Calculated properties

Compound	Symmetry	System	Method	Result
HfZr2Pd	P4/mmm	-	r2SCAN-L	density of states within about 0.4 eV of the Fermi level 0.960 states/eV per atom
tetragonal Mg3Ag4Al	I4/mmm	-	mBEEF	density of states within about 0.4 eV of the Fermi level 0.230 states/eV per atom
trigonal YGaGe	P3m1	V_Ge^×, 24 atoms/cell	DFT (LDA)	density of states within about 0.4 eV of the Fermi level 0.353 states/eV per atom
hexagonal diplatinum silicide	-	Cr_Si (site 1 of 2), doped with 16.7% chromium	optB86b-vdW	density of states within about 0.4 eV of the Fermi level 0.470 states/eV per atom; spin polarisation near the Fermi level 48.34 %; net spin moment of the cell 2.062 μB; largest spin moment on one atom 2.182 μB
TiAl2	I41/amd	Hg substituting for Al (next to 6 Al and 6 Ti), 1 in 16	DFT-HSE06	density of states within about 0.4 eV of the Fermi level 0.325 states/eV per atom
hexagonal K2Mo3As3	P-6m2	Ge_As (site 1 of 2), 1 in every 12 substituted	DFT-r2SCAN	density of states within about 0.4 eV of the Fermi level 0.492 states/eV per atom
Cu2I3	Cc	Hg substituting for Cu (site 2 of 2), 1 in 12	OFR2	density of states within about 0.4 eV of the Fermi level 0.847 states/eV per atom
cubic TaRuNi4	F-43m	-	DFT-PBEsol	density of states within about 0.4 eV of the Fermi level 1.257 states/eV per atom; spin polarisation near the Fermi level -10.00 %; largest spin moment on one atom 0.293 μB
Mg9In2Al	P4/mmm	neutral Mg-on-In antisite, 48-atom cell	TM	density of states within about 0.4 eV of the Fermi level 0.406 states/eV per atom
hexagonal LaNi2Al3	P6/mmm	V_La^×, 36 atoms/cell	DFT (LDA)	density of states within about 0.4 eV of the Fermi level 0.670 states/eV per atom
tetragonal CaPtSiGe2	I4mm	-	OFR2	density of states within about 0.4 eV of the Fermi level 0.322 states/eV per atom
orthorhombic copper(II) chromate	Cmcm	-	DFT-r2SCAN	density of states within about 0.4 eV of the Fermi level 0.303 states/eV per atom; spin polarisation near the Fermi level -96.05 %; largest spin moment on one atom 0.653 μB
tetragonal Ca2Cu3AlGe4	P-4m2	-	DFT-HSE06	density of states within about 0.4 eV of the Fermi level 0.234 states/eV per atom; shear modulus (Hill average) 45.16 GPa; Young's modulus (Hill average) 113.6 GPa; elastic constant C11 128.9 GPa; elastic constant C12 50.40 GPa; elastic constant C13 44.71 GPa
PtNi5Al6	Pmmm	neutral Al vacancy (next to 6 Al and 8 Ni), 24-atom cell	DFT-r2SCAN	density of states within about 0.4 eV of the Fermi level 0.489 states/eV per atom
rhombohedral In4Bi3	R-3	-	DFT (LDA)	density of states within about 0.4 eV of the Fermi level 0.476 states/eV per atom
trigonal Zr3Co2PdAl3	P31m	Pd_Zr^×, 27 atoms/cell	DFT-HSE06	density of states within about 0.4 eV of the Fermi level 0.477 states/eV per atom